Formula  Symmetry  Theory  Result
Ag3GaMg  P21/c, #14  r2SCAN  NN Ag–Ga separation 2.77 Å; NN Mg–Ag separation 2.82 Å
CaMg2Sc  P4/mmm, #123  r2SCAN  3d-projected electron count per Sc site in the occupied bands 2.1; mean energy of the filled scandium 3d states measured from the Fermi level -0.90 eV